DFT results

According to PBE0, SiP2O7 [Pa-3] (remark: the highest polar mode's) has a transverse optical phonon frequency at the Γ point of 1230 cm⁻¹. At the r2SCAN+D4 level, rhombohedral tetracesium lead hexabromide (remark: the highest polar mode's) shows a transverse optical phonon frequency at the Γ point of 105 cm⁻¹. At the r2SCAN+D4 level, rock-salt sodium iodide shows a transverse optical phonon frequency at the Γ point of 120 cm⁻¹. As measured, it has a zone-centre TO phonon of 117 cm⁻¹ (infrared reflectivity oscillator fit). At the r2SCANh level, wurtzite cadmium(II) selenide (remark: the highest polar mode's) shows a transverse optical phonon frequency at the Γ point of 166 cm⁻¹. Experiment gives CdSe (P63mc) a zone-centre TO phonon of 173.8 cm⁻¹ (single crystal, A1 or E1 not distinguished, Raman scattering). According to r2SCAN+rVV10, cubic barium difluoride has a transverse optical phonon frequency at the Γ point of 193 cm⁻¹. As measured, it has a zone-centre TO phonon of 188 cm⁻¹. According to vdW-DF2, rock-salt AgBr [Fm-3m] has a transverse optical phonon frequency at the Γ point of 68.1 cm⁻¹. Measurements on AgBr (Fm-3m) find a zone-centre TO phonon of 80 cm⁻¹ (infrared reflectivity oscillator fit). According to PBE0, B2 caesium bromide has a transverse optical phonon frequency at the Γ point of 60.0 cm⁻¹. When CsBr (Pm-3m) is measured, the zone-centre TO phonon is 74 cm⁻¹ (infrared absorption maximum). At the r2SCAN+rVV10 level, spinel mercury thiochromite (remark: the highest polar mode's) shows a transverse optical phonon frequency at the Γ point of 365 cm⁻¹. At the r2SCANh level, perovskite rubidium cobalt trifluoride (remark: the highest polar mode's) shows a transverse optical phonon frequency at the Γ point of 391 cm⁻¹. At the AM05 level, CsCl-type thallous bromide shows a transverse optical phonon frequency at the Γ point of 22.9 cm⁻¹. Experiment gives it a zone-centre TO phonon of 43 cm⁻¹ (infrared reflectivity oscillator fit). According to HSE06+D3, ZnTe [F-43m] has a transverse optical phonon frequency at the Γ point of 190 cm⁻¹. In experiments on it, the zone-centre TO phonon is 177 cm⁻¹ (zincblende, bulk sample). According to RPBE, rock-salt lithium hydride has a transverse optical phonon frequency at the Γ point of 551 cm⁻¹. Experimentally, it has a zone-centre TO phonon of 590 cm⁻¹ (6Li isotope, infrared reflectivity). At the r2SCAN+rVV10 level, cubic CABB (remark: the highest polar mode's) shows a transverse optical phonon frequency at the Γ point of 149 cm⁻¹. At the PBE0 level, orthorhombic potassium chromate(VI) [Pnma, no. 62] (remark: the highest polar mode's) shows a transverse optical phonon frequency at the Γ point of 994 cm⁻¹. According to B3LYP, cubic calcium difluoride [Fm-3m, no. 225] has a transverse optical phonon frequency at the Γ point of 242 cm⁻¹. Measurements on CaF2 (Fm-3m) find a zone-centre TO phonon of 257 cm⁻¹ (fluorite). According to HSEsol, rock-salt calcium monoselenide [Fm-3m, no. 225] has a transverse optical phonon frequency at the Γ point of 185 cm⁻¹. In experiments on CaSe (Fm-3m), the zone-centre TO phonon is 168 cm⁻¹. At the PET-OMAD, harmonic, on a structure that the potential relaxed and DFT didn't level, NaCl-type indium(II) telluride shows a transverse optical phonon frequency at the Γ point of 88.4 cm⁻¹. According to revPBE, γ-cuprous iodide [F-43m, no. 216] has a transverse optical phonon frequency at the Γ point of 109 cm⁻¹. In the lab, it shows a zone-centre TO phonon of 124 cm⁻¹ (zincblende). According to r2SCAN+D3, alpha-copper(I) gallium oxide (remark: the highest polar mode's) has a transverse optical phonon frequency at the Γ point of 631 cm⁻¹. At the r2SCAN level, rock-salt NbC [Fm-3m] shows a transverse optical phonon frequency at the Γ point of 511 cm⁻¹. When it is measured, the zone-centre TO phonon is 17 THz (zone-centre optical mode, TO and LO not distinguished). At the revPBE+D3 level, calomel (dimercury dichloride) (remark: the highest polar mode's) shows a transverse optical phonon frequency at the Γ point of 217 cm⁻¹. According to BLYP, cubic zinc(II) selenide has a transverse optical phonon frequency at the Γ point of 179 cm⁻¹. Experiment gives it a zone-centre TO phonon of 6.12 THz, or 204 cm⁻¹ (zincblende). At the PBE level, tetragonal magnesium difluoride (remark: the highest polar mode's) shows a transverse optical phonon frequency at the Γ point of 422 cm⁻¹. According to r2SCAN, double perovskite cesium sodium iron chloride [Fm-3m, no. 225] (remark: the highest polar mode's) has a transverse optical phonon frequency at the Γ point of 245 cm⁻¹.